According to ωB97M-V/SMD//B3LYP-D4, the first transition state in the aqueous cleavage of the Ti-N bond of TiF3-NHTi(OH)3 (a cluster model of the oxidised surface of a nitride of Ti) by F⁻ (3 further explicit waters, etchant at 1 mol/L, a path on which the metal first binds the new group; at this point: Ti-F forms) has a Ti-N WBO (bond to leaving group) of 0.42, an intrinsic atomic orbital (IAO) charge on the Ti center of 1.60 e, an IAO partial charge of the leaving nitrogen atom of -0.94 e and a Wiberg bond order (WBO) of the forming titanium–fluorine bond of 0.07.